Computed values

## BaSr2Pt9 [R-3m]
r2SCAN results
formation energy from the elements: -0.77 eV per atom

## PuTi2O6 [C2/m]
r2SCAN results
formation energy from the elements: -3.41 eV per atom